According to BEEF-vdW on rev-vdW-DF2 geometries, an ordered monolayer of the phosphonic acid C2H7O3P (R-PO(OH)2 → RPO3H* + ½ H2, R = ethyl) on (111) face of bare nickel (remark: this kind of calculation missed its lab check) has a most favourable monolayer density in terms of energy per molecule (of 3.21, 3.85 and 4.81) of 3.21 molecules/nm².